Calculated properties

r2SCAN+rVV10 predicts that the band of the antisymmetric Si-Cl stretch of Cl bonded to Si (3 modes per cell) at the reacting site after the step O-H* + Si2Cl6 → O-Si(SiCl3)Cl2* + HCl (SiCl3 = trichlorosilyl) on amorphous SiO₂ surface model (OH coverage = 4.1 nm⁻²) (1.5 nm² cell) (remark: one small patch, and a learned potential made the glass; the product may have lower forms) has a mean length of the stretching bonds of 2.036 Å and a Cartesian force constant between the bond's two atoms (along the bond) of 15.8 eV/Å².
r2SCAN+rVV10 gives the band of the Ge-B stretch of BH2 bonded to two Ge (mixed with the skeletal bend at GeH bonded to B, Ge and two Si; the higher in wavenumber of 2 such; one mode per cell) at the reacting site after the step BH3(g) → BH2* + H* (at the two atoms of one dimer (bare Ge and bare Ge)) on clean Si(001)-2×1 (2.4 nm² cell) (remark: the product may have lower forms) a mean length of the stretching bonds of 1.980 Å, a Cartesian force constant between the bond's two atoms (along the bond) of 11.8 eV/Å² and a share of the named motion in the band of 58 %.
r2SCAN+rVV10 gives the band of the Mo-F stretch of F bonded to Mo (one mode per cell) at the reacting site after the step MoF6 → MoF5* + F* on bare Ru(0001) surface (1.0 nm² cell) (remark: the product may have lower forms) a mean length of the stretching bonds of 1.843 Å and a Cartesian force constant between the bond's two atoms (along the bond) of 25.5 eV/Å².
PBEsol predicts that the band of the C-H stretch of CH3 bonded to N (the highest in wavenumber of 3 such; one mode per cell) at the reacting site after the step Hf(NEtMe)4 → Hf(NEtMe)3* + NEtMe* on β-Si₃N₄(0001) with no adsorbed species (1.5 nm² cell) (remark: the product may have lower forms) has a mean length of the stretching bonds of 1.102 Å.
rev-vdW-DF2 predicts that the band of the N-H stretch of NH bonded to three Ti (12 modes per cell) on TiN(111), with a full layer of NH in the places of the next N (0.9 nm² cell) (remark: an idealized termination) has a mean length of the stretching bonds of 1.025 Å.
r2SCAN+rVV10 predicts that the band of the Al-O stretch of OH2 bonded to Al (mixed with the motion of the slab's own bonds; 2 modes per cell) on AlN(0001) surface with 75% of the surface Al sites terminated by OH and 25% by H₂O (1.0 nm² cell) (remark: the slab has an unscreened polarization field) has a mean length of the stretching bonds of 1.845 Å.
r2SCAN+rVV10 predicts that the band of the Si-Si stretch of SiH3 bonded to Si (mixed with the motion of the slab's own bonds; 2 modes per cell) at the reacting site after the step Si2H6(g) → SiH3* + SiH3* (at the two atoms of one dimer (bare Si and bare Si)) on Si₀.₂₅Ge₀.₇₅(001) slab with 2×1 reconstruction and H passivation of the remaining surface sites (2.5 nm² cell) (remark: the product may have lower forms) has a mean length of the stretching bonds of 2.332 Å, a Cartesian force constant between the bond's two atoms (along the bond) of 9.2 eV/Å² and a share of the named motion in the band of 69 %.
r2SCAN+rVV10 predicts that the band of the symmetric Si-Cl stretch of Cl bonded to Si (mixed with the Si-Si stretch of SiH bonded to two Cl and Si; one mode per cell) at the reacting site after the step SiH2Cl2(g) → SiHCl2* + H* (at the two atoms of one dimer (bare Si and bare Si)) on clean Si0.5Ge0.5(001)-2×1 (2.5 nm² cell) (remark: the product may have lower forms) has a mean length of the stretching bonds of 2.056 Å, a Cartesian force constant between the bond's two atoms (along the bond) of 14.4 eV/Å² and a share of the named motion in the band of 50 %.